Computed values

Within r2SCAN, oxygen interstitial near the heterointerface of an amorphous Al$_{2}$O$_{3}$ film on amorphous InGaZn$_{4}$O$_{7}$ (0.1 Å into the amorphous Al2O3 from interface 1, bonded to 2 O at charge +2, bonded to 2 Al + 3 Zn at charge -2) (remark: one site in one model; the glass itself may hold the carrier; includes a wider rearrangement of the stack; the defect moves or rebonds away from this site; not converged with the cell's size; the same calculation in HSE06 missed its lab check) is found to have a thermodynamic transition level ε(0/-2) relative to the valence band maximum of amorphous InGaZn$_{4}$O$_{7}$ of 0.36 eV.